Computed values

| Compound | Space group | Case | Functional | Remark | Result | expt. |
|---|---|---|---|---|---|---|
| LiPdZr | #42 | - | DFT (PBEsol) | - | average volume per atom 16.6 Å³ per atom | - |
| indium arsenate | #88 | - | DFT (r2SCAN) | - | formation enthalpy -1.58 eV/atom | InAsO4 (phase not stated): formation enthalpy = -233.8 kcal/mol (298 K) |
| MoV2Ti | #225 | on the lattice of TiNb2Mo | DFT (LDA) | - | total magnetic moment per atom 0.00 μ_B/atom | - |
| ScZnSe2 | #123 | - | RPA@r²SCAN | doubtful: it includes the strain energy of another functional's geometry | formation enthalpy -1.19 eV/atom | - |
| SrAu2GeSn | #44 | - | PET-OMat-S (machine-learned potential) | - | min. optical phonon freq. at Γ (imag. as negative) 27.65 1/cm | - |
| CaMgTl2BrCl5 | P1 | - | DFT (r2SCAN) | - | zero-frequency electronic refractive index (directional average) 1.858 | - |
| WVTe4 | R3m | - | HSEsol | - | total magnetic moment per atom 0.17 μ_B/atom | - |
| TiW | #131 | - | r²SCAN+SOC | - | electronic DOS in a window of about ±0.2 eV centered on the Fermi energy 0.963 states/eV per atom | - |